According to vdW-DF3-opt1, the molybdenum silicide Mo5Si [Cmmm] has a formation energy of -0.05 eV/atom.

According to PET-MAD-S 1.6 (machine-learned potential), ClHN2Sr4 [R-3m] has a formation energy of -1.24 eV/atom.